First-principles data

Crystal	Symmetry	Case	Theory	Remark	Result
ordered Ba0.75Sr0.25SnO3	Pmm2	-	HSEsol	-	computed E_gap 2.79 eV
MoWS4	-	sheet	DFT-PBE	-	computed E_g^dir 1.863 eV
In2GeSiO7	Cm	+3% biaxial strain in the (001) plane	SCAN	doubtful	direction-averaged hole mass m_h (harmonic mean) 6.961 m_e
cubic potassium silicofluoride	Fm-3m	uniaxial strain ∥ [111]: -1.5%	DFT (r2SCAN)	-	strain energy 0.326 meV/atom; σ_uniaxial (tensile > 0) -0.490 GPa
ordered W0.5Mo0.5O3	Cmm2	uniaxial strain ∥ [001]: -1.5%	DFT-PBEsol	-	strain energy 1.067 meV/atom; σ_uniaxial (tensile > 0) -1.274 GPa
ordered Sn0.5Si0.5O2	P21/c	-	HSE06@PBE	-	computed E_gap 3.98 eV
O15Sr5Ta2V2	P-3m1	-	PBE+U	-	highest spin magnetic moment among all atomic sites 0.000 μ_B
BiBa2NbO6	P4/mmm	-	DFT-PBEsol	-	density 7.175 g/cm^3; avg. NN distance r_NN 2.242 Å; unit cell dimension a 4.271 Å; lattice parameter c 8.532 Å; mean distance d_avg of the 6 nearest atoms from the Bi site 2.208 Å